| Formula | Symmetry | Case | Method | Result |
|---|---|---|---|---|
| 4H-SiC | - | phosphorus–magnesium defect pair (PSi–MgSi), 4H polytype, charge +1, spin 1, on the quasi-cubic site of Si and the quasi-cubic site of Si, about C1 symmetry, nucleus: Si with 4 C at 1.85 to 1.88 Å, 1.85 Å from the atom with the most spin | r²SCAN on HSE06 geometries | integrated spin magnetization in the atom's Voronoi volume 0.000 electrons |
| GaP | - | titanium atom occupying a gallium lattice site (TiGa), charge -1, spin 1, about Td symmetry, nucleus: P with 3 Ga at 2.33 Å and 1 Ti at 2.45 Å, 2.45 Å from the atom with the most spin, mean of 4 alike | HSE06 | integrated spin magnetization in the atom's Voronoi volume 0.025 electrons; spin-up minus spin-down s occupation in the atom's PAW sphere -0.005 electrons; PAW-sphere p spin population of the atom -0.022 electrons; integrated d spin density inside the atomic PAW sphere 0.012 electrons |
| HfZrO4 | Pc | La on Zr's site next to W on Hf's site, polar orthorhombic phase, Hf and Zr in alternate (001) planes, charge 0, spin 1/2, about C1 symmetry, nucleus: Hf with 7 O at 2.04 to 2.25 Å, 3.84 Å from the atom with the most spin | PBEsol on HSE06 geometries | integrated spin magnetization in the atom's Voronoi volume 0.004 electrons |
| monoclinic HfO₂ | - | titanium–sulfur defect pair (TiHf–SO), charge -2, spin 1, on the O site with 3 Hf at a mean 2.08 Å, about C1 symmetry, nucleus: Hf with 6 O at 2.02 to 2.29 Å and 1 S at 2.51 Å, 3.46 Å from the atom with the most spin | DD-PBE0 on HSE06 geometries | integrated spin magnetization in the atom's Voronoi volume 0.009 electrons |